## zinc-blende gallium antimonide, H_i–Va_Sb, lowest-energy configuration for each charge state
HSE06 results
remark: a charge isn't stable at this strain; not checked against measurements
ΔE_f at -2% biaxial strain in the (001) plane, lowest-energy defect orientation, q = +2, E_F = E_VBM: 261 meV